Calculated properties

compound; system; theory; remark; infrared intensity I_⊥ (per cell, field perpendicular to the surface plane) [km/mol]
low-cristobalite SiO2(101) (single-silanol coverage: 4.9 nm⁻²); "band of the bend of OH bonded to Si (mixed with the motion of the slab's own bonds; Si-O stretch of OH bonded to Si; the higher in wavenumber of 2 such; 4 modes per cell) at the reacting site before the step O-H* + Hf(OMe)4 → O-Hf(OMe)3* + MeOH, cell covering 1.6 square nanometres"; r2SCAN+rVV10; not checked against measurements; 130